S-modified Mo(110) (3.6 S nm⁻² added to the bare surface), recoil ejection of S from the surface, outermost S atom with 4 S-Mo bonds to the surface, recoil along the outward surface normal, 0.84 nm² cell, 0 K; r²SCAN (remark: this method missed its lab check on differences between elements' cohesive energies); unrelaxed removal energy of neutral S (all atoms fixed) 6.59 eV
hydroxylated monoclinic HfO2(-111), with 2.3 terminal OH and 2.3 bridging OH per nm², then modified (OH replaced by F: 3.1 per nm²), recoil ejection of HfF from the surface, kick along the outward normal to the group HfF as a whole, which has 5 Hf-O and 1 Hf-F bonds to the surface and whose Hf lies 1.85 Å below the highest atom, 1.31 nm² cell at 0 K; PBEsol on r²SCAN geometries (remark: not checked against measurements); energy cost of removing a neutral HfF group with both fragment and surface held rigid 20.24 eV
Cl-modified Al(111) (10.9 Cl nm⁻² added to the bare surface), recoil ejection of AlCl2 from the surface, whole AlCl2 group kicked along the outward surface normal, 2 Al–Cl bonds to the surface, group's Al atom 1.96 Å below the topmost atom, 0.83 nm² cell, 0 K; r²SCAN+rVV10 on r²SCAN geometries (remark: the same calculation in r2SCAN missed its lab check on differences between elements' cohesive energies); energy cost of removing a neutral AlCl2 group with both fragment and surface held rigid 3.93 eV
Br-modified Cu(110) (5.6 Br nm⁻² added to the bare surface), recoil ejection of Br from the surface, outermost Br atom with 2 Br-Cu bonds to the surface, recoil along the outward surface normal, 0.72 nm² cell, 0 K; r²SCAN (remark: this method missed its lab check on differences between elements' cohesive energies); unrelaxed removal energy of neutral Br (all atoms fixed) 3.37 eV
Si(111) with one H on every top Si atom and 3.5 per nm² of further H added, recoil ejection of H from the surface, outward normal impulse on an outermost hydrogen atom bound to 1 surface silicon atom, 1.15 nm² simulation cell at 0 K; r²SCAN+rVV10 on r²SCAN geometries (remark: the same calculation in r2SCAN missed its lab check on differences between elements' cohesive energies); unrelaxed removal energy of neutral H (all atoms fixed) 3.65 eV
p(2×2)-reconstructed Ge(100) slab (initially adsorbate-free, tilted dimers) with HF added at an areal density of 1.6 nm⁻², recoil ejection of F from the surface, outward normal impulse on an outermost fluorine atom bound to 1 surface germanium atom, 1.28 nm² simulation cell at 0 K; r²SCAN+rVV10 on r²SCAN geometries (remark: the same calculation in r2SCAN missed its lab check on differences between elements' cohesive energies); unrelaxed removal energy of neutral F (all atoms fixed) 4.89 eV
initially bare TiN(100), then modified (added Cl: 5.6 per nm²), recoil ejection of TiCl from the surface, kick along the outward normal to the group TiCl as a whole, which has 5 Ti-N bonds to the surface and whose Ti lies 2.25 Å below the highest atom, 0.71 nm² cell at 0 K; RPBE on r²SCAN geometries (remark: not checked against measurements); energy cost of removing a neutral TiCl group with both fragment and surface held rigid 7.19 eV
β-Si3N4(0001) (clean, reconstructed surface), recoil ejection of Si from the surface, Si knocked outward at 0° to the surface normal, starting 0.66 Å below the highest atom, 3 Si-N bonds to the substrate, 1.50 nm² supercell at 0 K; PBEsol on r²SCAN geometries (remark: not checked against measurements); unrelaxed removal energy of neutral Si (all atoms fixed) 13.82 eV
rearranged form of amorphous Al2O3 with OH, then modified (OH replaced by Br: 0.9 per nm²), recoil ejection of Br from the surface, kick along the outward normal to the Br atom, which has 1 Br-Al bond to the surface and lies 0.55 Å below the highest atom, 1.11 nm² cell at 0 K; r²SCAN+rVV10 on r²SCAN geometries (remark: not checked against measurements; a learned potential made the glass); unrelaxed removal energy of neutral Br (all atoms fixed) 5.17 eV
2×1-reconstructed Si0.5Ge0.5(100) with one H on each dimer atom, modified by H-to-Cl replacement at 6.5 per nm², recoil ejection of GeCl from the surface, whole GeCl group kicked along the outward surface normal, 3 Ge–Si bonds to the surface, group's Ge atom 2.09 Å below the topmost atom, 1.22 nm² cell, 0 K; PBEsol on r²SCAN geometries (remark: not checked against measurements); energy cost of removing a neutral GeCl group with both fragment and surface held rigid 5.38 eV